Computed values

Formula, Symmetry, Case, Functional, Remark, Result, observed
β-Si₃N₄, P6₃/m, "C on the N site (site 1 of 2), 1-in-16 replacement", PBE, -, net spin moment of the cell 0.999 μB; largest spin moment on one atom 0.359 μB, -
VScGe₄, F222, "(110) surface, 8.7 Å thin film", PBEsol, -, mean distance to the nearest neighbour 2.548 Å; distance between the film's outermost nuclei 7.843 Å; shortest distance between two atoms 2.480 Å, -
In3As2Sb, Cm, -, MACE-MPA-0 (machine-learned potential), -, formation energy -0.19 eV/atom, -
SiSn, Imm2, -, r²SCAN, -, lattice constant a 4.248 Å; lattice constant b 7.354 Å; lattice constant c 7.321 Å; density 4.263 g/cm³; mean distance to the nearest neighbour 2.482 Å; shortest distance between two atoms other than H 2.371 Å, -
Ni2O3, R-3c, "(0001) surface, 8.8 Å film", PBE, -, surface energy 0.71 J/m2, -
Sn2SeTe, C2/m, "(100) surface, 7.1 Å film", PBEsol, -, calculated band gap 0.00 eV, -
zinc-blende GaSb, F-43m, -, MACE-MPA-0 (machine-learned potential), -, highest zone-centre vibration of the computed cell 199.4 cm⁻¹, -
Mo2Fe, -, "(001) film, about 13 Å thick ({110} on the underlying cubic axes), with Re for the outermost Mo", PBEsol, -, density of states within about 0.2 eV of the Fermi level 1.011 states/eV per atom; spin polarisation near the Fermi level -1.15 %; largest spin moment on one atom 2.278 μB, -
Mo3TeSe5, -, sheet, PBE, doubtful, ionization potential 5.05 eV, -
BiSbSe3, R3m, "sheet, 3 layers", LDA, -, calculated smallest direct gap 0.221 eV, -
Si₂CGe, P-4m2, -, AM05, -, density of states within about 0.4 eV of the Fermi level 0.185 states/eV per atom, -
ordered Mg₀.₅Zn₀.₅O, R-3m, "neutral missing Zn atom, cell size N_atoms = 28", PBE, -, net spin moment of the cell 1.939 μB; largest spin moment on one atom 0.151 μB, -
Fe₃W₂MoGe₂, Pmmm, -, PBE, -, formation energy 0.15 eV/atom, -
InSc₂N₃, P-3m1, "neutral missing Sc atom, cell size N_atoms = 24", PBE, "doubtful: the moment doesn't fit the electron count, so bands are partly filled on this k-mesh", net spin moment of the cell 1.456 μB; largest spin moment on one atom 0.301 μB, -
L12 PtPd₃, Pm-3m, -, PET-OMat-S (machine-learned potential), -, bulk modulus 181 GPa, -
In5PAs3Sb, Cm, "neutral As vacancy (site 2 of 3), 30-atom cell, from the pure elements", PBE+D3, doubtful: it includes the strain energy of another functional's geometry, formation energy 2.14 eV, -
ZnTe, -, "(110) slab, ca. 9 Å thick", PBE, -, electron affinity 3.50 eV, -
CrSeTe, P3m1, "freestanding sheet, 3L", PBEsol, -, magnetic moment 0.78 μB/atom, -
CsTlPb2F6, R3, "neutral Pb vacancy (site 2 of 2), 30-atom cell, from the pure elements", PBE, doubtful, formation energy 3.83 eV, -
Zr₂Te₂P, -, freestanding sheet, LDA, -, density of states within about 0.4 eV of the Fermi level 0.386 states/eV per atom, -
Pb₃S₂Se, I4/mmm, "(110) surface, 9.0 Å thin film", PBEsol, -, mean distance to the nearest neighbour 2.882 Å; distance between the film's outermost nuclei 5.952 Å; shortest distance between two atoms 2.828 Å, -
RuWSi, P31m, -, r2SCAN+SOC, "doubtful: the average over energy may be far from the value at the Fermi level itself, and can even change the other way", density of states within about 0.4 eV of the Fermi level 0.781 states/eV per atom, -
Sn₅CdO₆, Pm, "freestanding sheet, layer count 1", PBE+D3(BJ), -, formation energy -1.12 eV/atom, -
MnP-type PdSi, Pnma, "Sb on the Si site, 1-in-16 replacement", PBEsol, -, substitution energy 1.11 eV, -
Sb4SSeTe4, Pm, "sheet, 1 layer", PET-OMat-S+D3(BJ) (machine-learned potential), -, cleavage energy 0.40 J/m2, -
PtSnSe₄, C2/m, "freestanding sheet, 2L", PBE+D3(BJ), -, calculated smallest direct gap 0.713 eV, -
W, Im-3m, "(110) surface, 6.7 Å film", WC, doubtful: it includes the strain energy of another functional's geometry, surface energy 3.61 J/m2, W (Im-3m): mean surface energy = 2.9 J/m² (crystal-vapor)
ordered Hf₀.₇₅Zr₀.₂₅N, Pm-3m, -, LDA, -, density of states within about 0.4 eV of the Fermi level 0.300 states/eV per atom, -
SnTaS₂, P6₃/mmc, "neutral missing Ta atom, cell size N_atoms = 32", PW91, -, density of states within about 0.4 eV of the Fermi level 0.341 states/eV per atom, -
VWCo2Si2, Pmc21, "(010) surface, 20.4 Å film", PET-OMat-S (machine-learned potential), -, surface energy 2.76 J/m2, -
WTaS₂Se₂, P3m1, -, rev-vdW-DF2, -, density of states within about 0.4 eV of the Fermi level 0.355 states/eV per atom, -
GaBSb₂, R3m, "(11-20) surface, 4.0 Å thin film", r²SCAN, doubtful: it includes the strain energy of another functional's geometry, surface energy 0.44 J/m2, -